DFT results

Calculations on Zn impurity at the bcc W Σ5 (310)[001] symmetric tilt GB (segregant areal density 1.26 nm^-2) with RPBE (remark: the same calculation in r2SCAN missed its lab check) yield a solute segregation energy from its most stable site in bulk W to the most favourable segregation site (negative for exothermic segregation) of -0.52 eV.